r2SCAN+SOC predicts that the neutral Ru vacancy in Ru₂Sr₃LiO₉ (P-3) (45-atom simulation cell, with respect to the elemental phases) (remark: doubtful: it includes the strain energy of another functional's geometry) has an E_form of 8.26 eV. DFT-PBEsol predicts that a neutral Ga-on-As antisite defect (next to 4 Al and 2 Ga) in Al₆GaP₃As₄ (P-1) (28-atom simulation cell, with respect to the elemental phases) has an E_form of 0.58 eV. DFT-HSE06 gives the neutral Y vacancy in BiYK₂S₄ (P2/m) (32-atom simulation cell, with respect to the elemental phases) (remark: doubtful: it includes the strain energy of another functional's geometry) an E_form of 10.74 eV. PET-OMat-S (machine-learned potential) gives a neutral Pt vacancy (site 3 of 4) in Sc2TiPt9 (P4/mmm) (24-atom cell, from the pure elements) an E_form of 2.11 eV. r2SCAN+D3(BJ)-ATM predicts that a neutral Hg self-interstitial in HgNa₂Br₄ (Cmmm) (28-atom simulation cell, with respect to the elemental phases) has an E_form of 0.67 eV. DFT-r2SCAN gives a neutral F vacancy (site 4 of 6) in K2AsHF6 (P1) (30-atom cell, from the pure elements) an E_form of 5.38 eV. PET-MAD-S 1.6 (machine-learned potential) predicts that a neutral As-on-Ir antisite (site 2 of 3) in La2Ir4CuAs3 (P-4m2) (40-atom cell, from the pure elements) has an E_form of 1.56 eV. DFT-HSE06 predicts that the neutral Re vacancy in ReRb₂FCl₅ (I4mm) (36-atom simulation cell, with respect to the elemental phases) (remark: doubtful: it includes the strain energy of another functional's geometry) has an E_form of 9.41 eV. BEEF-vdW gives a neutral B interstitial defect in Pt₄Zr₃Si₄ (Immm) (33-atom simulation cell, with respect to the elemental phases) (remark: doubtful: it includes the strain energy of another functional's geometry) an E_form of 2.19 eV. r2SCAN+rVV10 predicts that a neutral Sn-on-Hf antisite defect (next to 5 Se and 1 Te) in SnHf₂Se₅Te (Cm) (27-atom simulation cell, with respect to the elemental phases) (remark: doubtful: it includes the strain energy of another functional's geometry) has an E_form of 3.41 eV. DFT-r2SCAN gives a neutral Sn-on-Rh antisite in Sr2Rh3Sn (R-3m) (24-atom cell, from the pure elements) an E_form of 0.06 eV. DFT-PBEsol gives a neutral P-on-Ga antisite defect (site 3 of 4) in Ga₄InBP₆ (P3m1) (48-atom simulation cell, with respect to the elemental phases) an E_form of 2.52 eV. DFT-r2SCAN gives a neutral Fr vacancy in FrMnBr3 (P63/mmc) (30-atom cell, from the pure elements) (remark: not the ground state) an E_form of 4.41 eV. DFT-HSE06 predicts that the neutral Mo vacancy in Ni₇Mo (Fm-3m) (Ni-rich limit, 32-atom supercell) (remark: doubtful: it includes the strain energy of another functional's geometry) has an E_form of -0.18 eV. r2SCAN+D3(BJ) predicts that a neutral S-on-Pt antisite defect (site 1 of 5) in Pt₅SSe₈Te (P3m1) (45-atom simulation cell, with respect to the elemental phases) has an E_form of 2.24 eV. r2SCAN+SOC gives a neutral La-on-Rh antisite defect in Rh₃La₂Ge (R-3m) (24-atom simulation cell, with respect to the elemental phases) (remark: doubtful: it includes the strain energy of another functional's geometry) an E_form of 3.07 eV. MACE-MPA-0+D3(BJ) (machine-learned potential) gives the neutral O vacancy (site 3 of 4) in O₂I (P2₁/c) (O-rich limit, 24-atom supercell) an E_form of 1.29 eV. MACE-MPA-0 (machine-learned potential) gives a neutral Zn-on-Hf antisite (next to 3 Hf, 1 Sc and 12 Zn) in ScHf3Zn8 (P3m1) (36-atom cell, from the pure elements) an E_form of 0.24 eV. r2SCAN+rVV10 gives a neutral Ti-on-Zr antisite defect (site 2 of 2) in NbTi₃Zr₂N₆ (Pmm2) (48-atom simulation cell, with respect to the elemental phases) an E_form of -0.22 eV. PET-OMat-S (machine-learned potential) predicts that a neutral Li interstitial defect in PtTiS₂Se₂ (Pm) (24-atom simulation cell, with respect to the elemental phases) (remark: doubtful: it includes the strain energy of another functional's geometry) has an E_form of -1.61 eV. DFT-r2SCAN predicts that a neutral O interstitial defect in CuNaS (P6₃/mmc) (24-atom simulation cell, with respect to the elemental phases) has an E_form of -0.42 eV. SevenNet-l3i5 (machine-learned potential) predicts that a neutral Mg-on-Ga antisite in Mg3ZnGa4 (P-1) (32-atom cell, from the pure elements) has an E_form of 0.17 eV. DFT (LDA) predicts that the neutral Bi vacancy (next to 2 Bi and 10 In) in Bi₃In₁₃ (Amm2) (Bi-rich limit, 32-atom supercell) (remark: doubtful: it includes the strain energy of another functional's geometry) has an E_form of 0.26 eV. DFT-r2SCAN gives a neutral Cd self-interstitial in Zn₆HgCdSe₈ (P-42m) (32-atom simulation cell, with respect to the elemental phases) an E_form of 2.21 eV.